Pd2HgIn in #221 was studied in r2SCAN meta-GGA, where its rigidity modulus equals 19 GPa and its E equals 54 GPa.
Within r2SCAN meta-GGA, VMnB8 in #10 is found to have a rigidity modulus of 258 GPa and an E of 579 GPa.
Within r2SCAN meta-GGA, Li3TaS4 in P63mc is found to have a rigidity modulus of 8 GPa and an E of 22 GPa.
Within r2SCAN meta-GGA, Li3Sc3As4 in #166 is found to have a rigidity modulus of 56 GPa and an E of 135 GPa.
Ni6AlSe2 in I-4m2 was studied in DFT (PBE), where its rigidity modulus equals 40 GPa and its E equals 109 GPa.
Within r²SCAN+rVV10, LiVO3 in #12 is found to have a rigidity modulus of 22 GPa and an E of 57 GPa.
Within r²SCAN+rVV10, Ba2MgBiN in #123 is found to have a rigidity modulus of 31 GPa and an E of 76 GPa.
GdZnAsO in P4/nmm was studied in r2SCAN meta-GGA, where its rigidity modulus equals 41 GPa and its E equals 105 GPa.
RbSc2F7 in #65 was studied in r²SCAN+rVV10, where its rigidity modulus equals 44 GPa and its E equals 113 GPa.
In the lab, WB (β, orthorhombic Bf CrB-type, Cmcm) shows a Young's modulus of 608 GPa. Within DFT (PBE), WB in #187 is found to have a rigidity modulus of 91 GPa and an E of 246 GPa.
Within r²SCAN+rVV10, AgAu2I3 in #36 is found to have a rigidity modulus of 5 GPa and an E of 13 GPa.
CaZrTiO5 in #31 was studied in r2SCAN meta-GGA, where its rigidity modulus equals 35 GPa and its E equals 80 GPa.
Cs2NaCeF6 in Fm-3m was studied in r2SCAN meta-GGA, where its rigidity modulus equals 18.5 GPa and its E equals 47 GPa.